## hydroxylated w-ZnO(0001) with a bridging OH density of 5.6 nm⁻², band of the O-H stretch of hydrogen-bonded OH bonded to Hf and Zn (one mode per cell) at the reacting site after the step O-H* + HfCl4 → O-HfCl3* + HCl, computational cell 1.1 nm² in area
rev-vdW-DF2 results
remark: the slab has an unscreened polarization field; the product may have lower forms
mean length of the bonds involved in the stretch: 1.081 Å

## beta-N4Si3, vacancy–hydrogen complex (V_{N}–H_{i}), N site in a shell of 3 Si, mean radius 1.74 Å, charge states -1 and -2 with net moments of 1 μB and 0 μB respectively, the -2 state being metastable
HISS results
remark: one charge is never the lowest (negative U)
mass-weighted displacement ΔQ between charge states -1 and -2: 1.73 amu^½ Å
maximum atomic displacement between charge states -1 and -2: 0.18 Å

## dangling bond on a Si atom back-bonded to three Si, near the interface between SiO2 and Si-strained Si0.75Ge0.25(001), 0.8 Å into the Si0.75Ge0.25 from interface 2, total charge +1, reaction: Si-H → H in one of that atom's back bonds
r2SCAN + transition-state theory with a kT/h prefactor results
remark: one path at one site in one model; the products have a lower arrangement; the same calculation in HSE06 missed its lab check
log10 of the ZPE-corrected reverse rate constant in s⁻¹ at 125 °C: 10.1
log10 of the ZPE-corrected reverse rate constant in s⁻¹ at 400 °C: 11.5

## single oxygen vacancy with an added NH unit near the amorphous La2O3/amorphous SiO2 heterointerface, within non-crystalline La2O3, 0.5 Å from interface no. 1
HSE06 results
remark: one site in one model; this method missed its lab check
isotropic part of the 139La hyperfine tensor at the atom with the largest spin, charge state -1: 116.1 MHz

## CH2CCH2 adsorbed on Al/Cu-terminated η2-CuAl(001) (axes b < c < a)
rev-vdW-DF2 results
remark: this method missed its lab check on binding energies
harmonic free energy of adsorption at 10 Pa and 200 °C: -1.03 eV
harmonic free energy of adsorption at 10 Pa and 300 °C: -0.76 eV
harmonic free energy of adsorption at 10 Pa and 400 °C: -0.48 eV

## α-cristobalite SiO2(101) with 4.9 single silanols per nm², etch step (*O)2SiF2 + HCl(g) + NH3(g) → (*O)SiClF2 + *OH + NH3(g) (HCl breaking the Si-O back bond, with NH3 as the proton's relay; once the site has reacted with 1 HF), 1.63 nm² cell
HSE06-D3(BJ)//r2SCAN+rVV10 with a CCSD(T) cluster correction results
remark: r2SCAN+rVV10 missed its lab check on barriers; a higher saddle may lie on the way; a proton is already shared or passed in the adsorbed state; the saddle covers only a later part of the step
activation barrier relative to the adsorbed reactants: 1.51 eV

## a-InGaZnO4 (low density, 4.75 g/cc), O atom (of a hydroxyl; neighbours In at 2.13 Å (which has 5 O), In at 2.14 Å (6 O); H at 0.965 Å; 0.96 Å from the defect) at interstitial H (charge +1; as a hydroxyl; nearest metals In at 2.6 Å, In at 2.7 Å, Zn at 3.0 Å, Zn at 3.6 Å and Zn at 3.8 Å)
LAK with a full core hole on r2SCAN geometries results
remark: such values missed their lab check; a learned potential made the glass
oxygen K-edge absorption threshold shift ΔE relative to the same atom in the absence of the defect: 1.59 eV
shift of the intensity-weighted mean energy of the O K-edge absorption vs. the same atom with the defect absent: 0.79 eV

## Cl adatom on the Ni-terminated (100) facet of δ-Ni2Si, with lattice parameters b < a < c and 11.5 H atoms per nm² preadsorbed, slab area 1.05 × 10⁻¹⁴ cm² per cell
rev-vdW-DF2 results
remark: the layer rearranges into a higher form than its reference, and a lower one may exist
Bader charge on the adsorbate (net): -0.47 e
adsorption-induced work function change: 0.11 eV
highest harmonic wavenumber of the adsorbate: 211 cm⁻¹

## Zr–O bond rupture upon HF2⁻ attack on the Zr-silicate model compound ZrF3-OSi(OH)3 in aqueous media, 3 additional explicit H₂O, etchant at 1 mol L⁻¹, path starting with binding of the new group at the metal center
ωB97M-V/SMD//B3LYP-D4 results
remark: this method missed its lab check; includes the metal's uptake of water; the metal may hold too few waters; forms with a further bridge, which can be much lower, were left out
Gibbs free energy of association of the separated reactants into the reactant complex at 25 °C: -88.9 kJ mol⁻¹
first transition-state free energy with respect to infinitely separated reactants (zirconium–fluorine bond formation and hydrogen transfer, 25 °C): -56.3 kJ mol⁻¹
Gibbs energy change at 25 °C from the separated reactants to the first intermediate (bond uncleaved, metal bearing a new group other than water): -103.4 kJ mol⁻¹
Gibbs free energy ΔG at 25 °C of the second transition state, in which the Zr–F bond forms and hydrogen is transferred, referenced to infinitely separated reactants: -68.3 kJ mol⁻¹
Gibbs free energy of the second intermediate (bond intact, new non-water ligand on the metal) relative to the separated reactants at 25 °C: -111.2 kJ mol⁻¹
ΔG(separated reactants → Int3, 25 °C) with the bond unbroken and a new metal-bound group other than H₂O: -121.6 kJ mol⁻¹

## otherwise H-covered Si(110), band of the bend of SiH bonded to three Si (the lower in wavenumber of 2 such; 2 modes per cell) at the reacting site after the step Ge2H6(g) → GeH3* + GeH3* (at two bonded surface atoms (bare Ge and bare Ge)), 1.3 nm² cell
rev-vdW-DF2 results
remark: not checked against measurements; the product may have lower forms
out-of-plane IR intensity per cell: 0.9 km/mol

## substitutional Ru on the Si sublattice at the Σ9 (221)[1-10] symmetric tilt boundary of CaF2-type CoSi2, ground-state solute position, one solute per 1.27 nm² of boundary
r²SCAN results
closest Ru-Si separation at the solute atom: 2.36 Å
closest Ru-Co separation at the solute atom: 2.64 Å
Bader charge of solute Ru: -0.48 e
Ru solute Voronoi volume: 12.3 Å³

## gas-phase protolysis NiCp2 + CH3SH → Ni(CH3S)Cp + CpH
ωB97X-D3(BJ) results
change in entropy from reactants to products at 298 K and 1 bar: 35.1 J/(mol K)
ΣZPE(products) − ΣZPE(reactants): 5.7 kJ mol⁻¹

## diamond (C), beryllium–magnesium complex (Be_{C}–Mg_{C}), charge -1, spin 1/2, about Cs symmetry, nucleus: Be with 6 C at 1.62 to 1.92 Å and 1 Mg at 1.91 Å, part of the defect, 3.43 Å from the atom with the most spin
PBEsol on HSE06 geometries results
A_iso(⁹Be): 0.50 MHz
axial component b of the beryllium-9 hyperfine tensor (A∥ = A_iso + 2b): -0.12 MHz
e²qQ/h (⁹Be): 2.10 MHz
site spin magnetisation (Voronoi-cell integration): 0.004 electrons

## HfN (space group Fm-3m), Sc_Hf at the (111) CTB with a cation twin plane
RPBE on r2SCAN geometries results
remark: not checked against measurements
segregation energy at the site closest to the fault plane (negative = bound): 0.355 eV
segregation energy at the lowest-energy site near the fault (negative = bound): 0.000 eV

## adsorbed Ag monomer at a type-B step (triangular microfacet) on Pd(111)
transition-state theory on r2SCAN+rVV10 with PBEsol's prefactor results
remark: this method missed its lab check on barriers; the slab's magnetism may be an artefact
Γ_hop per path on the terrace at 25 °C: 6.7e+10 s⁻¹

## monoclinic O2Zr (space group P2_1/c), silver atom occupying a zirconium lattice site (Ag_{Zr}), q = +2, S = 1/2, approximately C1 symmetry
DD-PBE0 on HSE06 geometries results
remark: a lower, rearranged state exists
total spin-up minus spin-down population of the Ag atoms: 0.00 electrons
total spin-up minus spin-down population of the O atoms: 1.04 electrons
total spin-up minus spin-down population of the Zr atoms: -0.03 electrons

## ferroelectric orthorhombic HfO2, fluorine–titanium complex (F_{O}–Ti_{Hf}), charge 0, spin 1/2, on the O site with 3 Hf at a mean 2.10 Å, about C1 symmetry, nucleus: Ti with 6 O at 2.04 to 2.39 Å and 1 F at 2.15 Å, part of the defect and with the most spin
PBEsol on HSE06 geometries results
remark: the electron may be partly the host's own
site spin magnetisation (Voronoi-cell integration): 0.853 electrons

## zinc-blende phase of Al0.75Sc0.25N in which silicon substitutes for 8.33% of the cations and carbon for 8.33% of the anions, fully relaxed, single Al32Sc12Si4C4N44 SQS
r2SCAN+rVV10 results
mean Bader net atomic charge on aluminum: 2.48 e
mean Bader net atomic charge on scandium: 1.87 e
mean Bader net atomic charge on silicon: 3.03 e
mean Bader net atomic charge on nitrogen: -2.31 e
mean Bader net atomic charge on carbon: -2.98 e

## amorphous In-Ga-Zn oxide (In:Ga:Zn = 2:1:3), Zn atom (with a share of the trapped electrons; neighbours O at 2.01, 2.05 and 2.17 Å; nearest metal In at 2.77 Å; 4.71 Å from the defect) at interstitial H (charge -1; as a hydroxyl; nearest metals Zn at 2.2 Å, In at 2.4 Å, In at 2.6 Å, Zn at 2.7 Å and Zn at 2.8 Å)
LAK on r2SCAN geometries results
remark: such values missed their lab check; a learned potential made the glass; it may ionize in a larger cell; metals trap two of the electrons, and in HSE06 such forms are almost never as stable as charge +1
nuclear quadrupole coupling constant C_Q of ⁶⁷Zn: 12.7 MHz
electric-field-gradient (EFG) asymmetry η: 0.78

## cleavage of the Si–O bond by HF in water for the Si(OH)2F-OSiH3 cluster model of SiO2, +1 explicit H₂O, etchant 1 mol/L, alternative associative pathway (not the lowest-barrier one found)
LC-ωPBE-D3(BJ)/SMD//B3LYP-D4 results
remark: this method missed its lab check; a structure keeps a stray imaginary mode
effective activation Gibbs energy at 25 °C (maximum rise above the lowest preceding minimum, reactants included): 63.8 kJ mol⁻¹

## anosovite-type N5Ta3, selenium atom occupying a nitrogen lattice site (Se_{N}), 8f Wyckoff site, 3 Ta neighbours, mean distance 2.01 Å
DD-RSH-CAM results
remark: an unsure finite-size correction; this method missed its lab check
ε(+5/+3) − E_v: 0.77 eV
E_c − ε(+5/+3): 1.54 eV

## diffusion of the pair of substitutional Cl and a vacancy on Ru sites along the coincidence interface of RuAl(110) with O-terminated α-quartz SiO2(0001), 10:6 surface unit cells, twist angle 0°, in-plane strain in SiO2 of 1.1% and -1%
RPBE results
remark: the same calculation in r2SCAN missed its lab check; an idealized interface; not relaxed in its magnetic state; the interface was relaxed in a higher electronic state
segregation energy relative to the same defect in bulk RuAl (negative = favourable): -6.98 eV

## H diffusion along the Σ11 (113)[1-10] symmetric tilt grain boundary in bcc Mo
r²SCAN results
remark: this method missed its lab check
segregation energy, E_seg, with respect to the most stable bulk site in Mo (negative for attraction): -0.92 eV

## WO3 in the amorphous state, reaction W-O + NH3 → W-NH2 + H-O of one molecule with one W-O bond, chosen W–O bond of 1.69 Å (attacked W: 6 O neighbours, leaving O: 1 W neighbours)
transition-state theory on r2SCAN+rVV10 results
remark: not checked against measurements; a learned potential made the glass; other bonds change too; its cells are open ones, with large voids; the search is unsure in glasses with a metal; includes the molecule's move from another atom, where it may react more easily; the attacked bond doesn't fully break; no tunnelling or back reaction
log10 rate coefficient (s⁻¹, molecule already at the bond, 400 °C): -2.8
log10 rate coefficient (s⁻¹, molecule already at the bond, 900 °C): 3.9